DFT results

At the r²SCAN+D3(BJ) level, Sb_Sn (next to 2 S and 4 Se) in HfSnSSe3 (space group P2/m) (1 in 4) shows a ΔE_sub of 0.53 eV.

According to GAM, Hf substituting for Zr in Zr2TiSn (space group P4/mmm) (1 in 16) (remark: doubtful: it includes the strain energy of another functional's geometry) has a ΔE_sub of 0.14 eV.

At the DFT-HSE06 level, Sr_In in In2Ge2O7 (space group Fd-3m) (1 in 8) (remark: doubtful: the cell isn't fully relaxed) shows a ΔE_sub of -0.30 eV.

According to r²SCAN+rVV10, Ni_Al in Ti3AlC (space group R-3m) (1 in 7) has a ΔE_sub of 0.91 eV.

According to DFT-PBEsol, Ga_Si (site 2 of 3) in WGeSi (space group Fmm2) (1 in 12) (remark: doubtful: it relaxed to a cell whose proportions differ from the given one's by over 8%) has a ΔE_sub of 0.39 eV.

According to PET-OMAD-S (machine-learned potential), Ag substituting for Cu (site 1 of 3) in Ca4Cu3Al (space group Pmm2) (1 in 12) has a ΔE_sub of -0.36 eV.

At the DFT (LDA) level, Pb substituting for S in GaS (space group R-3m) (1 in 14) (remark: doubtful: it includes the strain energy of another functional's geometry) shows a ΔE_sub of 3.70 eV.

At the BEEF-vdW level, Hf_Zr (14-fold site) in kappa-Zr9Mo4O3 (1 in 18) shows a ΔE_sub of -0.06 eV.

According to DFT-PBEsol, Ge_Ga in GaAl2BAs4 (space group R3m) (1 in 4) (remark: doubtful) has a ΔE_sub of 1.18 eV.

At the MACE-MPA-0 (machine-learned potential) level, Cu_Au in Ti6PtAu (space group Pm-3) (1 in 4) shows a ΔE_sub of 1.35 eV.

According to DFT-PBEsol, In_Si (4-fold site) in Zr2NiSi2 (space group C2/m) (1 in 12) has a ΔE_sub of 2.09 eV.

At the PET-OMAD-S (machine-learned potential) level, Al_Zn in Ir2Zn2Ga (space group P4/mbm) (1 in 12) shows a ΔE_sub of -1.06 eV.